First-principles data

| crystal | symmetry | functional | volume [Å³/atom] |
|---|---|---|---|
| Nb7Pt | P4/mmm | SG4 | 17.1 |